DFT results

We ran PBEsol+DMFT on HfV₃ (Fm-3m) and found that its maximum long-time d-shell magnetic moment in the paramagnetic phase is 0.764 μB, its largest unscreened (instantaneous) d-shell local moment is 2.071 μB and its mass enhancement factor is 1.543.
We ran PBEsol+DMFT on NiAuIn (Imma) and found that its maximum long-time d-shell magnetic moment in the paramagnetic phase is 0.072 μB, its largest unscreened (instantaneous) d-shell local moment is 0.979 μB and its mass enhancement factor is 1.302.
We ran PBEsol+DMFT on WC-type NbN (uniaxial [11-20] strain of -3%) and found that its maximum long-time d-shell magnetic moment in the paramagnetic phase is 0.047 μB, its largest unscreened (instantaneous) d-shell local moment is 1.567 μB and its mass enhancement factor is 1.064.
We ran PBEsol+DMFT on Fe2Ni2Ga (R-3m) (on the lattice of Fe2Ni2Al) and found that its maximum long-time d-shell magnetic moment in the paramagnetic phase is 2.267 μB and its largest unscreened (instantaneous) d-shell local moment is 2.575 μB.